Simulation summary

At the ωB97X-D3(BJ) level, the gas-phase addition MoOCl4 + HCOOH → Mo(HCOO)(OH)Cl4 shows an entropy of the singlet transition state relative to the separated reactants at 298 K and 1 bar of -165.6 J/(mol K) and a ZPE contribution to ΔH‡ relative to the separated reactants on the singlet surface of -1.3 kJ mol⁻¹.
At the ωB97X-D3(BJ) level, the gas-phase protolysis RhF6 + CH3OH → Rh(CH3O)F5 + HF (remark: spin-contaminated) shows a ΔS‡ (298 K, 1 bar, doublet path, vs. separated reactants) of -109.9 J/(mol K) and a zero-point vibrational energy contribution to the enthalpy of activation from separated reactants along the doublet path of -11.0 kJ mol⁻¹.
At the ωB97X-D3(BJ) level, the gas-phase reaction InH2Cl + H2 → InH3 + HCl shows an entropy of the singlet transition state relative to the separated reactants at 298 K and 1 bar of -111.3 J/(mol K) and a ZPE contribution to ΔH‡ relative to the separated reactants on the singlet surface of 5.9 kJ mol⁻¹.
At the ωB97X-D3(BJ) level, the oxidative addition IrH(PF3)3(g) + Si2H6(g) → IrH(SiH3)2(PF3)3(g) shows an entropy of the singlet transition state relative to the separated reactants at 298 K and 1 bar of -175.8 J/(mol K) and a ZPE contribution to ΔH‡ relative to the separated reactants on the singlet surface of 5.9 kJ mol⁻¹.